Crystal  Space group  Case  Functional  Remark  γ_surf [J m⁻²]
Ga2ZnPdSr (100)  I-4m2  4.4 Å thick  PBEsol  -  0.9
In2Ag13 (100)  P-1  9.9 Å thick  HSE06  doubtful: it includes the strain energy of another functional's geometry  0.9
FrYO2  P63/mmc  (11-20) surface, 8.9 Å film  HSE06  -  0.5
V2NiSe4 (010)  C2/m  5.0 Å thick  HSE06  doubtful: it includes the strain energy of another functional's geometry  0.4
BaOsF6  R-3  (11-20) surface, 3.7 Å film  r²SCAN+D3(BJ)-ATM  doubtful: it includes the strain energy of another functional's geometry  0.3
Pd4Au  Immm  (001) surface, 6.9 Å film  optPBE-vdW  doubtful: it includes the strain energy of another functional's geometry  1.8
IrMo (110)  P4/mmm  9.7 Å thick  LDA  doubtful: it includes the strain energy of another functional's geometry  3.7
ZnCd4SSe4 (11-20)  R3m  4.2 Å thick  r²SCAN  -  0.3
HfSb2 (101)  I4/mcm  11.3 Å thick  HSE06  doubtful: it includes the strain energy of another functional's geometry  1.1
La3PtTe2  I4/mmm  (100) surface, 6.7 Å film  r²SCAN  -  0.8
PtCa2O4 (100)  Pbam  14.3 Å thick  r²SCAN+rVV10  -  2.2
W6Ag  R-3  (11-20) surface, 11.9 Å film  PBEsol  -  4.1
Cd2HgSSe2  Cmc21  (010) surface, 3.7 Å film  sX-LDA  doubtful: it includes the strain energy of another functional's geometry  0.3
Ca4Sr2Ba (11-20)  P3m1  10.0 Å thick  HISS  doubtful: it includes the strain energy of another functional's geometry  0.4
Ba3In2Ge2  Immm  (100) surface, 8.9 Å film  HSE06  doubtful: it includes the strain energy of another functional's geometry  0.7
Ni4LaSi2 (101)  I4/mcm  7.7 Å thick  HSE06  doubtful: it includes the strain energy of another functional's geometry  1.6